With DFT-HSE06, we obtain for CuTi2As3 (P-4m2) a minimum optical phonon frequency ω_min at the Γ point (imaginary modes negative) of 83.79 cm⁻¹. With DFT-PBEsol, we obtain for Zn₃S₂Se (P3m1, #156) ((0001) biaxial strain, ε = +1.5%) (remark: without LO-TO splitting) an ω_max(Γ) of 327 cm⁻¹. With DFT-r2SCAN, we obtain for Sr₂TaNO₃ (Cmcm, #63) ((010) biaxial strain, ε = -1.2%) a lattice constant a of 12.35 Å, a b lattice parameter of 5.831 Å, a c-axis lattice parameter of 5.650 Å, a ρ_calc of 6.826 g/cm^3, an avg. NN distance rNN of 2.125 Å and a smallest first-neighbour distance of strontium of 2.418 Å. Calculations on Hf₃Pd₃Cu₂AuIn₃ (Imm2, #44) with DFT-HSE06 yield a computed bandgap of 0.00 eV. Calculations on In₂Al₄AsSb₅ (P3m1, #156) with DFT-HSE06 yield a me* of 0.10 m₀. Calculations on lanthanum nickel zinc boride (La₂NiZnB) (P4/mmm, #123) with optB86b-vdW yield a density of states within about 0.4 eV of the Fermi energy of 0.863 states/eV per atom. Calculations on CoAuIn₃ intermetallic (P3m1, #156) (external pressure of 9 GPa) with MS2 yield a volume of 17.9 Å³/atom. With DFT-PBEsol, we obtain for ordered Na₀.₅Li₀.₅BeP (P3̄m1, #164) a Debye temperature from elastic wave velocities of 613.0 K. Calculations on Pb2MgS3 (P-3m1) with rev-vdW-DF2 yield a minimum optical phonon frequency ω_min at the Γ point (imaginary modes negative) of 51.11 cm⁻¹. Calculations on ordered RuCuZn₁.₅Cd₀.₅ (Fmmm, #69) ((001) biaxial strain, ε = +2%) with DFT-r2SCAN yield a computed bandgap of 0.00 eV. Calculations on ordered Ba₀.₅Ca₀.₅NiRuGe₂ (C222, #21) with DFT-PBEsol (remark: without LO-TO splitting) yield an ω_max(Γ) of 286 cm⁻¹. Calculations on Cd₂Zn₄Se₄STe (P1, #1) with DFT-r2SCAN yield a me* of 0.13 m₀. Calculations on ordered BeCd₀.₂₅Zn₀.₇₅Se₂ (P3m1, #156) with DFT-PBEsol yield a Debye temperature from elastic wave velocities of 313.4 K. With DD-r2SCANH+SOC, we obtain for ordered AlAs₀.₂Sb₀.₈ (R3m, #160) (+3% uniaxial deformation along [11̄00]) a computed bandgap of 0.92 eV. With r2SCAN+D3(BJ), we obtain for Au₂ZnSiO₄ (I4̄, #82) (using the Ag₂ZnSiO₄ cell parameters) a computed bandgap of 0.00 eV. Calculations on RhAg4 (I4/m) (+2.4% uniaxial strain along [001]) with PET-OMat-S (machine-learned potential) yield an E(ε) − E(0) of 1.882 meV/atom and a uniaxial stress (+ tensile, − compressive) of 1.589 GPa. Calculations on RbAgTe (P63/mmc) with DFT-r2SCAN yield a hole effective mass mh* harmonically averaged over directions of 0.181 m₀. Calculations on ZrTiAl6 (P-6m2) with DFT-HSE06 yield a formation energy per atom of -0.38 eV per atom. With QSGW, we obtain for ordered Sc₀.₇₅Al₀.₂₅N (Pm3̄m, #221) a computed bandgap of 1.54 eV. With optB88-vdW, we obtain for CaLaRu2Sn2 (P4mm) a volume of 24.5 Å³/atom. With DFT-HSE06, we obtain for yttrium nickel boride (YNiB₂) (Amm2, #38) (external pressure of 4 GPa) a density of states within about 0.2 eV of the Fermi energy of 0.366 states/eV per atom and a mean magnitude of the group velocity on the Fermi surface of 3.865 10⁵ m/s. With PET-OMat-S (machine-learned potential), we obtain for FeCu₂Al₄ intermetallic (I4/mmm, #139) a minimum optical phonon frequency ω_min at the Γ point (imaginary modes negative) of 111.2 cm⁻¹. With DFT-r2SCAN, we obtain for spinel cadmium indate (Fd3̄m, #227) ((110) biaxial strain, ε = -1%) (remark: without LO-TO splitting) an ω_max(Γ) of 610 cm⁻¹. With DFT-r2SCAN, we obtain for WSi (P213) a density of states within about 0.2 eV of the Fermi energy of 0.541 states/eV per atom.